First-principles data

Within ωB97X-D3(BJ), gaseous CaI2⁺ (doublet, rearranged, cation of: calcium diiodide) is found to have a shortest Ca–I distance of 2.795 angstrom and an angle subtended at Ca by two I atoms of 70 deg.